B3LYP-D4/C-PCM with 12 explicit outer waters run on [Au(C2H8N2)2]³⁺(aq), square planar, singlet, ligand bound by 4 amine N; ligand, in any protonation state: ethylenediamine finished: average Au–N(amine) bond length = 2.059 angstrom, count of donated hydrogen bonds to outer-sphere water = 8, H-bond count with outer waters (solute as acceptor) = 0.00